Computed values

HSE06 on r2SCAN geometries predicts that a Ga atom (bonded to 5 O; 3.50 Å from the defect) at an O vacancy holding one H (charge -1; as H on metal; the missing O was bonded to 2 Ga and 2 Zn; nearest metals Ga at 1.6 Å, Ga at 2.1 Å, Zn at 2.4 Å, Zn at 3.3 Å and Zn at 3.4 Å) in amorphous GaZnO_x (Ga/Zn = 2/1) (remark: such values missed their lab check; a learned potential made the glass; metals trap two of the electrons; includes a lasting rearrangement of the glass; the sign means little, as η is near 1) has a ⁷¹Ga quadrupole coupling constant (C_Q) of -11.8 MHz.

DFT (r2SCAN) gives a Ga atom (neighbours O at 1.84, 1.86, 1.87 and 1.94 Å; nearest metal Ga at 2.97 Å; 2.35 Å from the defect) at interstitial H (charge +1; as a hydroxyl; nearest metals Ga at 2.3 Å, Ga at 2.8 Å, Ga at 2.9 Å, Zn at 2.9 Å and Ga at 3.1 Å) in amorphous GaZnO_x (Ga/Zn = 5/1) (remark: such values missed their lab check; a learned potential made the glass) a ⁷¹Ga quadrupole coupling constant (C_Q) of -14.0 MHz and a quadrupole asymmetry parameter η of 0.87.

DFT (r2SCAN) gives a Ga atom (bonded to 4 O; 3.22 Å from the defect) at an O vacancy holding one H (charge +1; as H on metal; the missing O was bonded to 1 In and 2 Ga; nearest metals Ga at 1.7 Å, In at 2.1 Å, Ga at 2.3 Å, Ga at 3.2 Å and Ga at 3.4 Å) in amorphous In-Ga oxide (In:Ga = 1:5) (remark: such values missed their lab check; a learned potential made the glass) a ⁷¹Ga quadrupole coupling constant (C_Q) of -6.5 MHz and a quadrupole asymmetry parameter η of 0.38.

LAK on r2SCAN geometries gives a Ga atom (bonded to 4 O; 2.89 Å from the defect) at an O vacancy holding two H (charge 0; as two H on metals; the missing O was bonded to 1 In, 1 Ga and 1 Zn; nearest metals Ga at 1.7 Å, Zn at 2.1 Å, In at 2.3 Å, Ga at 3.3 Å and Ga at 3.7 Å) in amorphous In-Ga-Zn-O (In:Ga:Zn = 1:4:1) (remark: such values missed their lab check; a learned potential made the glass) a ⁷¹Ga quadrupole coupling constant (C_Q) of 17.1 MHz.